Computed values

CoCuAl₂ (space group No. 123), (110) slab, 6.1 Å thick film by r²SCAN (remark: doubtful: it includes the strain energy of another functional's geometry) → γ_surf 1.86 J/m^2
θ-Al₂O₃ (space group No. 12), zirconium on the aluminum site (Zr_{Al}) (4-fold site), 1/12 substitution by LDA → substitution energy 2.55 eV